PET-OMAD-S (machine-learned potential) gives RuCu in P4/mmm an isotropic shear modulus μ (Hill approximation) of 43.55 GPa, a Young's modulus E in the Hill approximation of 122.7 GPa, an elastic stiffness constant C11 of 285.3 GPa, an elastic stiffness constant C12 of 269.6 GPa, an elastic stiffness constant C13 of 173.5 GPa and an elastic stiffness constant C33 of 258.9 GPa.